First-principles data

According to HSE06, a boron substitutional on silicon (site 2 of 8) in SnGe2Si4 (No. 5) (1 out of 16) has a substitution energy of 1.16 eV.